Simulation summary

Crystal & Symmetry & Case & observed & Functional & Remark & Result \\
\hline
LiNbO3-type lithium tantalate & - & mercury-on-lithium substitution (HgLi), 1 out of 14 & - & r²SCAN & - & total spin moment per cell 1 μ_B \\
Pb$_2$CGe & P6$_3$mc, no. 186 & - & - & GGA-PBE & - & formation enthalpy 1.01 eV/atom \\
NiFe$_3$Si$_2$(010) surface & Amm2, no. 38 & 7.8-Å-thick slab & - & GGA-PBEsol & - & electronic density of states near the Fermi level (within about 0.2 eV) 0.727 states/eV per atom; spin polarization ratio near the Fermi energy -12.60 %; maximum atom-resolved spin moment 2.089 μ_B \\
monoclinic HfO2 & P21/c & (001) surface, 10.5 Å film & HfO2 (phase not stated): electron affinity = 2.5 eV & GGA-PBE & doubtful: the cells may differ in a second way, such as a distortion that only some of them made, so their differences needn't come from the stated change & conduction band minimum below the vacuum level 2.82 eV \\
B20 cobalt monosilicide(001) surface & - & 11.0-Å-thick slab & - & GGA-PBEsol & - & mean distance to the closest neighbouring atom 2.291 angstrom; distance between the top and bottom atomic planes of the slab 9.475 angstrom; shortest interatomic contact 2.266 angstrom \\
NiPdSi(10$\bar{1}$0) surface & P$\bar{6}$2m, no. 189 & 21.3-Å-thick slab & - & GGA-PBEsol & - & theoretical band gap E$_g$ 0.00 eV \\
MoTaSe$_2$S$_2$ & - & isolated sheet & - & GGA-PBEsol & - & electronic density of states near the Fermi level (within about 0.4 eV) 0.541 states/eV per atom; mixing energy relative to isostructural TaMoSe$_4$ and TaMoS$_4$ sheets -4.498 meV per atom \\
SnCdCu$_2$O$_4$ & P312, no. 149 & neutral vacant oxygen site (VO) (3-fold site), 24-atom supercell & - & GGA-PBEsol & - & maximum change in position of a host atom 0.538 angstrom \\
Co$_2$GeSi(001) surface & P2$_1$, no. 4 & 9.0-Å-thick slab & - & GGA-PBE & doubtful: it includes the strain energy of another functional's geometry & surface energy 1.78 J/m² \\
indium monoselenide & R3m, no. 160 & isolated sheet, thickness of 3 layers & - & r2SCAN+D4 & - & E$_{vac}$ − E$_{VBM}$ 5.75 eV \\
MoW$_2$Si$_6$(001) surface & C222, no. 21 & 6.6-Å-thick slab & - & HSE06+D3(BJ)-ATM & - & work function φ 4.38 eV \\
TiGe$_2$O$_6$ & C222, no. 21 & - & - & MS2 & doubtful: it includes the strain energy of another functional's geometry & mixing enthalpy with respect to P6222 TiO$_2$ and P6222 GeO$_2$ -21.16 meV per atom \\
W$_2$S$_3$Te & Pmc2$_1$, no. 26 & isolated sheet, 1 layer thick & - & r2SCAN+D3(BJ) & - & mean distance to the closest neighbouring atom 2.455 angstrom; out-of-plane distance between the outermost atoms 3.498 angstrom; unit cell dimension a 3.261 angstrom; b 5.609 angstrom \\
europium sulfide(001) surface & Fm$\bar{3}$m, no. 225 & 8.6-Å-thick slab & - & GGA-PBEsol & doubtful & electronic density of states near the Fermi level (within about 0.2 eV) 0.826 states/eV per atom; spin polarization ratio near the Fermi energy 84.40 % \\
β-CdH$_2$O$_2$ & - & isolated sheet, thickness of 2 layers & - & r2SCAN+rVV10 & - & out-of-plane distance between the outermost atoms 8.738 angstrom; avg. interlayer spacing 4.583 angstrom \\
B-type Sc2O3 & C2/m & - & Sc2O3 (bixbyite, Ia-3): band gap = 6.3 eV & PBE0+D3(BJ)-ATM & - & theoretical maximum gap around the Fermi energy 5.959 eV; theoretical E$_{LUMO}$ − E$_{HOMO}$ 5.959 eV \\